{"compound": "N vacancy in the interfacial region of pseudomorphic Al0.25Ga0.75N on GaN(0001)", "system": "1.6 Å into the Al0.25Ga0.75N from interface 2, the N face, (000-1), of GaN against Al0.25Ga0.75N, at a site bonded to 1 Al + 3 Ga", "method": "HSE06", "remark": "one site in one model; this method missed its lab check", "ε(+3/+1) − E_VBM, GaN [eV]": 0.44, "conduction band minimum of GaN minus the (+3/+1) charge transition level [eV]": 2.77, "ε(+3/+1) − E_VBM, Al0.25Ga0.75N [eV]": 0.67, "conduction band minimum of Al0.25Ga0.75N minus the (+3/+1) charge transition level [eV]": 3.04, "ε(+1/0) − E_VBM, GaN [eV]": 3.12, "conduction band minimum of GaN minus the (+1/0) charge transition level [eV]": 0.09}
{"compound": "interstitial boron in the Σ5 (310)[001] symmetrical tilt boundary of L1_2-ordered Al3Sc", "system": "0.95 solutes per nm² of boundary", "method": "LAK + Landauer transport", "remark": "the same calculation in r2SCAN missed its lab check on pure metals' clean boundaries; may not be converged", "change in specific resistance relative to the clean grain boundary [fΩ m²]": 0.14, "RA product [fΩ m²]": 1.95, "mean electron reflectivity [%]": 53.0, "Landauer conductance divided by cross-sectional area [×10¹⁵ S/m²]": 0.2713}
{"compound": "an O vacancy in amorphous InGaZnO4 of low density (5.53 g/cm³)", "system": "168-atom sample no. 7, Fermi level at the conduction band minimum, against ½O2", "method": "HSE06 (relaxed in HSE06)", "remark": "a learned potential made the glass; not checked against measurements", "combined formation (lowest) and long-range migration energy, E_f + E_b, in the +2 charge state [eV]": 4.08}
{"compound": "single Ru vacancy at the surface of an hcp Ru(10-10) slab", "system": "most stable termination, unreconstructed", "method": "RPBE", "remark": "the same calculation in r2SCAN missed its lab check on pure metals' adatoms", "migration barrier parallel to [010] [eV]": 1.33, "Q (E_form + E_mig, diffusion ∥ [010]) [eV]": 2.31, "E_m (⊥ [010]) [eV]": 1.33, "activation energy for diffusion perpendicular to [010] (sum of formation and migration energies) [eV]": 2.31}
{"compound": "polar orthorhombic (Pca21) HfO2 with Ce on 6.25% of the cation sites", "system": "(001) film, -3% biaxial strain, Hf30Ce2O64 SQS cell, single domain, axis 1 = long axis, axis 3 ∥ P (fluorite reference)", "method": "PBEsol", "remark": "not checked against measurements; functionals disagree widely", "d33,eff of a clamped film along the film normal [pm/V]": -1.26}
{"compound": "zinc monoxide", "system": "vacancy on the Zn sublattice, charge -1, spin 1/2, about Cs symmetry, nucleus: O with 4 Zn at 1.96 to 1.99 Å, 3.01 Å from the atom with the most spin, mean of 2 alike", "method": "HSE06", "isotropic ¹⁷O HFCC [MHz]": -3.91, "anisotropic ¹⁷O hyperfine coupling constant b (A∥ = a + 2b) [MHz]": -5.59, "quadrupolar coupling constant χ of oxygen-17 [MHz]": -0.54, "η_EFG": 0.40, "Voronoi spin population of the atom [electrons]": 0.030, "local s-channel spin population (PAW-sphere projection) [electrons]": 0.001}
{"compound": "gallium mononitride", "system": "B-for-Ga substitution neighboring a N self-interstitial, charge +1, spin 1, about Cs symmetry, nucleus: N with 4 Ga at 1.89 to 1.94 Å, 2.77 Å from the atom with the most spin", "method": "HSE06", "smallest-magnitude principal value of the ¹⁴N hyperfine tensor [MHz]": 3.19, "¹⁴N principal hyperfine coupling constant (middle by magnitude) [MHz]": 3.30, "A(¹⁴N) principal value (largest in magnitude) [MHz]": 6.71, "core contribution to A_iso(¹⁴N) [MHz]": -1.07}
{"compound": "gas-phase reaction PCl2(NMe2) → PCl2 + NMe2", "method": "a collision-limit estimate on CCSD(T)//PBE0-D3(BJ)", "remark": "not checked against measurements", "log10 of the upper limit to the high-pressure-limit rate constant (s⁻¹) at 200 °C": -14.3, "log10 of the upper limit to the high-pressure-limit rate constant (s⁻¹) at 300 °C": -8.4, "log10 of the upper limit to the high-pressure-limit rate constant (s⁻¹) at 400 °C": -4.3}
{"compound": "Pb2Pd", "space_group": "#140", "system": "geometry optimized at the r²SCAN level", "method": "r2SCAN + Boltzmann transport with a constant relaxation time", "remark": "this method missed its lab check on Hall coefficients for a constant mean free path; a component's sign depends on the scattering that is assumed", "initial slope dρ_H/dB of the ordinary Hall resistivity for B ∥ a at 295 K (negative if electron-like) [×10⁻¹⁰ m³/C]": 0.270, "low-field ordinary Hall coefficient R_H at 295 K for B ∥ c [×10⁻¹⁰ m³/C]": -2.22, "low-field ordinary Hall constant at 295 K, averaged over field directions (positive if hole-like) [×10⁻¹⁰ m³/C]": -0.559}
{"compound": "In-Ga-Zn oxide (amorphous, 2:1:3 metal atomic ratio)", "system": "In atom (neighbours O at 2.12, 2.21, 2.22, 2.23, 2.29 and 2.31 Å; nearest metal Zn at 3.06 Å; 3.09 Å from the defect) at interstitial H (charge 0; as H on metal; nearest metals Zn at 1.7 Å, In at 2.0 Å, Zn at 2.8 Å, Zn at 2.9 Å and Zn at 3.0 Å)", "method": "HSE06 on r2SCAN geometries", "remark": "a learned potential made the glass; the structure isn't a minimum in HSE06; this method's Ga and In couplings were 30 to 70% too small in two measured radicals; the isotropic part lacks core polarization; this form is never the stable one in HSE06", "isotropic hyperfine interaction with the indium-115 nucleus [MHz]": -37.3, "weakest principal hyperfine coupling to the indium-115 nucleus [MHz]": -36.5, "principal value of A(¹¹⁵In) with the second-largest magnitude [MHz]": -37.0, "largest-magnitude eigenvalue of the In-115 hyperfine matrix [MHz]": -38.5}
{"compound": "near-interface Ge dangling bond with three Ge–Si back bonds in the SiO2/unstrained Si0.75Ge0.25(001) system", "system": "0.5 Å into the Si0.75Ge0.25 from interface 2, total charge 0, reaction: Ge• + H2 → Ge-H + H", "method": "RPBE", "remark": "one path at one site in one model; the released atom ends up bonded, not free; the reactants have a lower arrangement; the same calculation in HSE06 missed its lab check", "forward activation energy [eV]": 0.14, "energy of reaction (final minus initial state) [eV]": -0.60}
{"compound": "wurtzite Al0.75Sc0.25N doped with 12.5% Lu on the cation sites", "system": "zero stress, one Al30Sc12Lu6N48 special quasirandom structure (SQS)", "method": "r2SCAN+rVV10", "calculated density [g/cc]": 4.479, "effective frequency of polar phonons polarised perpendicular to c [cm-1]": 594, "effective polar phonon frequency parallel to c [cm-1]": 463}